Calculated properties

crystal, space group, system, functional, remark, result
wurtzite zinc oxide, P63mc, "Pd_Zn defect, charge 0, spin 1, about Cs symmetry, nucleus: Zn with 4 O at 1.96 to 1.98 Å, 3.16 Å from the atom with the most spin, mean of 2 alike", r2SCAN on HSE06 geometries, the isotropic part lacks core polarization, ⁶⁷Zn isotropic hyperfine interaction A_iso -1.91 MHz; axial hyperfine parameter b(⁶⁷Zn) (where A∥ = a + 2b) -0.46 MHz
hydroxyl-terminated alpha-Al2O3(0001) with 5.1 terminal and 5.1 bridging OH groups per square nanometer, -, "surface O atom (bonded to Al, and to Si of the adsorbate; level with the adsorbate-free surface's top heavy atom) beside the adsorbed product of the step O-H* + SiMe3(NMe2) → O-SiMe3* + HNMe2, adsorbed at a surface density of 0.73 × 10¹⁴ per cm²", r2SCAN ΔSCF on r2SCAN+rVV10 geometries, "its lab check passed, but had no case like this; the product may have lower forms", BE(O 1s) relative to E_vac of the surface prior to adsorption (single-line experimental calibration) 536.05 eV; O 1s relative binding energy (substrate line set to zero) -0.47 eV; ΔBE_initial(O 1s) vs. substrate peak -0.82 eV; final-state contribution to the O 1s core-level shift relative to the substrate peak 0.35 eV